Within RPBE//r²SCAN+rVV10, the ligand transfer F* + SOCl2 → Cl* + SOFCl, which hands Cl to a top Si atom (originally bonded to 3 O and 1 F) on amorphous SiO2 film surface carrying 4.1 fluorine atoms per nm² (periodic surface cell, 1.45 nm² in area) (remark: r2SCAN+rVV10 missed its lab check on barriers; one patch of a glass that a learned potential made; the surface is metastable, as it has a lower form) is found to have an activation barrier relative to the adsorbed state of 2.17 eV, a ΔE_TS (relative to the separated reactants) of 2.49 eV, a barrier for the reverse step, starting from the adsorbed products of 1.16 eV and an overall barrier including desorption (largest rise from any state to a later one) of 2.49 eV.